First-principles data

Al2SSe2 (#8) by r2SCAN -> density 3.367 g/cm³, average nearest-neighbor distance ⟨dNN⟩ 2.326 angstrom, a-axis length 12.72 angstrom, b 3.770 angstrom, cell parameter along the c axis 5.535 angstrom, conventional unit cell angle β 115.0 °
rubidium tellurite (#150), +1.5% biaxial strain in (0001), no Poisson relaxation by r2SCAN+SOC -> E(ε) − E(0) 2.025 meV/atom, average in-plane stress (tensile positive) 0.903 GPa
CdCa2TeO6 (#146) by r2SCAN (remark: without LO-TO splitting) -> highest-frequency Γ mode without LO–TO splitting 707 cm^-1
MgLi2BrCl3 (#38) by DD-RSH-CAM -> theoretical energy gap 8.08 eV